DFT results

interfacial O-vacancy–NH complex at the monoclinic HfO2(001)/amorphous SiO2 interface, distance to interface 1 = 0.7 Å, in m-HfO2 | HSE06 (remark: one site in one model) | net spin polarization N↑ − N↓ in charge state +2 0.00 Bohr magnetons
a Si vacancy near the interface of SiO2 on 4H-SiC(11-20), 2.3 Å into the 4H-SiC from interface 1, at a site bonded to 4 C | HSE06 (remark: one site in one model; the defect moves or rebonds away from this site) | net spin polarization N↑ − N↓ in charge state -1 1 Bohr magnetons | shortest C···C separation across the vacancy, charge state -1 1.53 Å | highest Hirshfeld atomic spin density, on C, q = -1 0.46 Bohr magnetons
V_O near the Al2O3/GaAs(001) interface (Ga-terminated GaAs), 1.3 Å into the amorphous Al2O3 from interface 2, the lower cation-terminated (001) face of GaAs against Al2O3, at a site bonded to 2 Al + 1 Ga | HSE06 (remark: one site in one model) | net spin polarization N↑ − N↓ in charge state +2 0.00 Bohr magnetons | shortest Al···Al separation across the vacancy, charge state +2 3.28 Å
defect complex of an oxygen vacancy and an added fluorine atom near the a-La2O3/a-SiO2 heterointerface, 6.1 Å deep in a-La2O3, measured from interface 1 | HSE06 (remark: one site in one model) | net spin polarization N↑ − N↓ in charge state +3 0.00 Bohr magnetons | nearest-neighbour distance of the F atom (F–La), q = +3 2.514 Å | intrinsic atomic orbital charge, F atom, q = +3 -0.55 e
a regular As-As bond with added H and OH near the interface of Al2O3 on As-terminated In0.5Ga0.5As(001), 1.2 Å into the In0.5Ga0.5As from interface 1, the upper As-terminated (001) face of In0.5Ga0.5As against Al2O3 | HSE06 (remark: one site in one model) | net spin polarization N↑ − N↓ in charge state -2 0.00 Bohr magnetons
near-interface Si vacancy in Al2O3/Si(001), 3.0 Å into the Si from interface 2, the lower (001) face of Si against Al2O3, at a site bonded to 4 Si | HSE06 (remark: one site in one model) | net spin polarization N↑ − N↓ in charge state +1 1 Bohr magnetons | shortest Si···Si separation across the vacancy, charge state +1 2.74 Å | highest Hirshfeld atomic spin density, on Si, q = +1 0.51 Bohr magnetons
interstitial O near the interface of SiO2 on Si0.5Ge0.5(001) strained to Si, 0.3 Å into the amorphous SiO2 from interface 1, bonded to 2 Si at charge 0, bonded to 2 Si at charge -2 | HSE06 (remark: one site in one model) | net spin polarization N↑ − N↓ in charge state 0 0.00 Bohr magnetons | nearest-neighbour distance of the O atom (O–Si), q = 0 1.608 Å | intrinsic atomic orbital charge, O atom, q = 0 -0.90 e
substitutional N on an O site near the amorphous Al2O3/amorphous In3GaZn2O8 interface, layer: amorphous In3GaZn2O8, distance from interface 1: 2.4 Å, bonded atoms: 2 Ga + 1 Zn | HSE06 (remark: one site in one model) | net spin polarization N↑ − N↓ in charge state +1 0.00 Bohr magnetons | nearest-neighbour distance of the N atom (N–O), q = +1 1.446 Å | intrinsic atomic orbital charge, N atom, q = +1 -0.65 e
O interstitial near the amorphous HfO2/amorphous Al2O3 interface, a-HfO2 side, 5.8 Å from interface 1, nearest neighbors 3 Hf and 1 O (q = +2), 4 Hf (q = -2) | HSE06 (remark: one site in one model; the defect moves or rebonds away from this site; its depth differs with its charge) | net spin polarization N↑ − N↓ in charge state -1 1 Bohr magnetons | nearest-neighbour distance of the O atom (O–Hf), q = -1 2.063 Å | intrinsic atomic orbital charge, O atom, q = -1 -0.81 e | highest Hirshfeld atomic spin density, on O, q = -1 0.68 Bohr magnetons
one B atom on free-standing monolayer 1H-MoS2 with two S vacancies, one in each face and as close as they can be, at the transition state for passing through | RPBE-D3(0) on r²SCAN+rVV10 geometries (remark: bonds of the sheet break open) | M_tot (spin) 1 Bohr magnetons
V_SiH_2 near the interface of amorphous SiO2 on amorphous InGaZnO4, 1.8 Å deep in a-SiO2, measured from interface 1 | HSE06 (remark: one site in one model) | net spin polarization N↑ − N↓ in charge state +2 2 Bohr magnetons | highest Hirshfeld atomic spin density, on O, q = +2 0.98 Bohr magnetons
an O vacancy with added N near the interface of amorphous HfO2 on amorphous In3GaZn2O8, 6.4 Å into the amorphous In3GaZn2O8 from interface 1 | HSE06 (remark: one site in one model; the defect moves or rebonds away from this site; its depth differs with its charge) | net spin polarization N↑ − N↓ in charge state +4 1 Bohr magnetons | nearest-neighbour distance of the N atom (N–O), q = +4 1.304 Å | intrinsic atomic orbital charge, N atom, q = +4 0.03 e | highest Hirshfeld atomic spin density, on N, q = +4 0.56 Bohr magnetons